r²SCAN gives a monoclinic Gd₇LuGa₈O₂₄(13-1) slab (Cm) a surface energy of 1.50 J/m².

r²SCAN predicts that interstitial B in Ba3Nb16O23 (Cmmm) has a B binding energy (one added atom) of 0.21 eV, a volume change on inserting one B atom of 8.6 Å^3 and a total magnetic moment of the cell with one extra B atom relative to the pristine cell of 0.00 μ_B.